Crystal & Symmetry & System & Theory & Remark & Result & lab value \\
\hline
O2 Sn1 & Pbca, orthorhombic & - & r2SCAN, with faces that a learned potential relaxed and DFT didn't & - & formation energy of a 5 nm nanoparticle from MLIP-relaxed slabs (no DFT relaxation) -1.642 eV per atom & - \\
Ba1 Mo2 O5 & P2/m, monoclinic & - & r²SCAN & the magnetic order is undecided & magnetic moment 0.00 μB/atom & - \\
β-GaSe & P63/mmc & - & vdW-DF-cx & - & density 5.06 g/cm^3; energy above the lowest-energy combination of other phases -67 meV atom⁻¹ & density 5.03 g/cm³ (hexagonal) \\
Ag1 Cd2 S4 Tl1 & P222$_1$, orthorhombic & - & HSE & - & calculated VBM–CBM gap 1.04 eV & - \\
Cs3 S4 Ta1 & Pnma, orthorhombic & interstitial H & the study of a defect in HSE06 (on r2SCAN+rVV10's structures) & - & E$_A$ − E$_{VBM}$ of the defect (HSE06) 2.37 eV; ionisation energy of the defect's deepest level with respect to the nearer band edge (HSE06) 1.55 eV; depth of the hydrogen interstitial donor level below the conduction band edge, from HSE06 1.55 eV & - \\
Be3 N10 Si5 Zn2 & Pc, monoclinic & - & r²SCAN & - & ε$_∞$ (r2SCAN) 4.51 & - \\
Ir8 K24 O33 & Fmm2, orthorhombic & - & r2SCANh & - & calculated VBM–CBM gap 1.32 eV & - \\
(105)-oriented Ba3 Bi2 O5 Sc2 Zn2 surface & I4/mmm, tetragonal & - & r²SCAN & - & surface energy σ 0.66 J/m² & - \\